Within DFT-r2SCAN, the (111) surface of simple cubic Ge in Pm-3m (7.7 Å film) is found to have an E_vac − E_F of 4.80 eV. Experiment gives Ge (Fd-3m) a work function of 4.8 eV (single crystal, (111) face, 300 K, cleaved surface, photoelectric).
Fe3Ni2 in C2/m was studied in DFT-PBEsol, where its mean atomic volume equals 10.9 Å³/atom.
Within SevenNet-0+D3(BJ) (machine-learned potential), a neutral Te vacancy (6-fold site) in Sb2Te3 in R-3m (35-atom cell, Te-rich) is found to have an energy of formation of 1.15 eV.
AlFe4GeO8 in F-43m was studied in DFT (LDA) (remark: doubtful: it includes the strain energy of another functional's geometry), where its ΔH_f equals -1.76 eV/atom.
Within rev-vdW-DF2, the neutral Mo vacancy (VMo) (site 3 of 3) in Mo3ReS8 in Pmm2 (24-atom cell, chemical potentials of the pure elements) is found to have an energy of formation of 6.36 eV.
A neutral N vacancy (next to 1 Al and 3 Y) in Y2AlN3 in R3 (24-atom cell) was studied in DFT-PBEsol, where its avg. 1NN radial relaxation around the defect (+ outward, − inward) equals -0.035 angstrom and its largest host-atom relaxation distance equals 0.106 angstrom.
ClI5Na6 in C2/m was studied in DFT-PBEsol, where its mean Cl–neighbor distance (6 nearest neighbors) equals 2.941 angstrom and its mean I–neighbor distance (6 nearest neighbors) equals 3.181 angstrom.
Within DFT-r2SCAN, a (0 0 1)-oriented LiNa2Ni3O6 surface in P-1 (slab thickness = 18.6 Å) (remark: doubtful: it includes the strain energy of another functional's geometry) is found to have a surface energy γ of 0.69 J/m2.
Br3CsI3Mg2Rb in P-6m2 was studied in RPBE, where its mean atomic volume equals 43.6 Å³/atom.
The neutral Al vacancy (VAl) in AlMo6Pt in Pm-3 (32-atom cell, chemical potentials of the pure elements) was studied in PET-OMAD-S (machine-learned potential), where its energy of formation equals 4.03 eV.
a (1 0 0)-oriented MoSi6TaW surface in Fmm2 (slab thickness = 4.6 Å) was studied in DFT-PBEsol, where its surface energy γ equals 2.34 J/m2.
A 2D sheet of Mo3Se2Te6W was studied in DFT-r2SCAN (remark: doubtful: it includes the strain energy of another functional's geometry), where its ΔH_f equals -0.28 eV/atom.
Within PET-OMAD-S (machine-learned potential), HgZnSeTe in P3m1 is found to have a mean atomic volume of 28.3 Å³/atom.
Within DFT-PBE, Ge on the Si site (GeSi) (10-fold site) in PdRuSi4 in R-3m (sublattice concentration 1/16) is found to have an electronic DOS in a window of about ±0.4 eV centered on the Fermi energy of 0.367 states/eV per atom.
Zn on the Al site (ZnAl) in AlGaNP in R3m (sublattice concentration 1/7) was studied in DFT-PBE, where its unit cell dimension a equals 3.516 angstrom, its c lattice constant equals 17.72 angstrom, its mean dopant–nearest-neighbour distance equals 2.000 angstrom and its relative change in volume per atom equals -0.858 %.
a (11-20)-oriented wurtzite cadmium telluride surface in P6_3mc (slab thickness = 7.0 Å) was studied in revPBE+D3(BJ) (remark: doubtful: it includes the strain energy of another functional's geometry), where its surface energy γ equals 0.41 J/m2.